Q: What does WC give for Sn in Ia-3 (remark: doubtful: it includes the strain energy of another functional's geometry)?
A: The total energy with respect to the diamond structure is 56.84 meV/atom.

Task: estimate the DFT-PBE result for C in R-3m (remark: doubtful: it includes the strain energy of another functional's geometry).
Answer: total energy with respect to the diamond structure -121.8 meV/atom

Q: What does revPBE give for β-tin Si in I4₁/amd (remark: doubtful: it includes the strain energy of another functional's geometry)?
A: The total energy with respect to the diamond structure is 315.1 meV/atom.